First-principles data

According to PBE0-D3(BJ), the gas-phase reaction InH2Br → InHBr + H has an interatomic distance from indium to the hydrogen atom of the leaving ligand in the reactant of 1.708 Å, a summed Wiberg-Mayer bond order to the departing ligand of 0.91, a k_rel (relaxed force constant) of the bond undergoing dissociation of 201 N/m, a Σq_Bader over the atoms of the leaving ligand, reactant state of -0.32 e and a vertical electronic dissociation energy (unrelaxed fragments) of 290 kJ/mol. At the r²SCAN ΔSCF on r²SCAN+rVV10 geometries level, a C atom (bonded to H and 2 C, and to O of the surface) of intact adsorbed benzaldehyde on (2×2)-O/Ru(0001) (0.25 ML, hcp hollow) (0.99 nm⁻² coverage) (remark: not checked against measurements; a bond of the surface opens) shows a core-level C 1s binding-energy shift (relative to C bonded to H and 2 C in gaseous benzaldehyde, 1.39 and 1.39 Å from its heavy neighbours, after adding the adsorbate-free surface's work function) of 0.24 eV, an initial-state part of the C 1s shift (relative to C bonded to H and 2 C in gaseous benzaldehyde, 1.39 and 1.39 Å from its heavy neighbours, after adding the adsorbate-free surface's work function) of 2.31 eV and a final-state (screening) part of the C 1s shift (relative to C bonded to H and 2 C in gaseous benzaldehyde, 1.39 and 1.39 Å from its heavy neighbours, after adding the adsorbate-free surface's work function) of -2.07 eV. At the r²SCAN+rVV10//rev-vdW-DF2 level, the reaction CH3OH* → CH3O* + H* on Mo(110) precovered with 1.7 PhEt per nm² (1.75 nm² cell, PhEt: ethylbenzene) (remark: not checked against measurements; the search may have missed a lower arrangement of the layer) shows an energy of reaction with all species adsorbed separately of -1.72 eV. At the r²SCAN+rVV10+SOC level, Na adatom on a freestanding h-BN monolayer (remark: such values missed their lab check) shows a trap level Et − Ev (+/0) of 2.30 eV and a position of the +1/0 defect transition level relative to E_vac of -3.74 eV. According to HSE06, interstitial H next to interstitial O in zinc-blende SiGe (F-43m) (an ordered alloy, charge 0, spin 1/2, about Cs symmetry, nucleus: H with 1 Si at 1.52 Å, part of the defect, 4.59 Å from the atom with the most spin) (remark: this charge is never the stable one) has a ¹H Fermi contact coupling of 0.86 MHz, a T(¹H) (A∥ = A_iso + 2T) of 0.62 MHz and a Voronoi spin population of the atom of 0.005 electrons. At the HSE06//r²SCAN+rVV10 level, the reaction OH(surface) + HF(g) → F(surface) + H2O(g) on hydroxylated monoclinic ZrO2(-111), with 4.5 bridging OH per nm², after replacing 4.5 OH per nm² by F (1.33 nm² cell) (remark: not checked against measurements) shows a mean energy change of the reaction on going from zero to this coverage of -0.50 eV and an avg. reaction energy, initial coverage 3.0 nm⁻², final coverage as stated of -0.44 eV. According to r²SCAN, an O vacancy near the interface of Al2O3 on 4H-SiC(0001) (5.4 Å into the amorphous Al2O3 from interface 1, the Si face, (0001), of 4H-SiC against Al2O3, at a site bonded to 3 Al, Fermi level at the VBM of 4H-SiC, against O2 molecules) (remark: one site in one model; includes a wider rearrangement of the stack; a lower structure may be missing; not checked against measurements) has a ΔHf (q = +2) of 7.43 eV. According to HSE06 ΔSCF on r²SCAN geometries, an O atom (neighbours In at 2.04 Å (which has 5 O), In at 2.07 Å (5 O), In at 2.08 Å (5 O)) in amorphous oxide with a metal composition of In:Ga:Zn = 3:1:2 (quenched structure 3, no defects) (remark: not checked against measurements; a learned potential made the glass) has a ΔBE(O 1s) relative to the O mean in the defect-free film of -0.43 eV.